First-principles data

formula	symmetry	case	functional	remark	result
LaRh2In3	P6/mmm	-	PBEsol+DMFT	-	largest screened d-shell local moment in the paramagnetic phase 0.077 Bohr magnetons; largest instantaneous d-electron local moment 1.153 Bohr magnetons; mass enhancement m*/m 1.068
MgMnNi4Au2N2	I4/mmm, tetragonal	-	PBEsol+DMFT	not the ground state	largest screened d-shell local moment in the paramagnetic phase 3.445 Bohr magnetons; largest instantaneous d-electron local moment 3.622 Bohr magnetons
orthorhombic MnFe<sub>2</sub>Si<sub>3</sub>	Cmmm	-	PBEsol+DMFT	-	largest screened d-shell local moment in the paramagnetic phase 1.505 Bohr magnetons; largest instantaneous d-electron local moment 2.306 Bohr magnetons
trigonal PdTe<sub>2</sub>	P-3m1	-1.5% uniaxial strain along [0001]	PBEsol+DMFT	-	largest screened d-shell local moment in the paramagnetic phase 0.018 Bohr magnetons; largest instantaneous d-electron local moment 0.812 Bohr magnetons; mass enhancement m*/m 1.018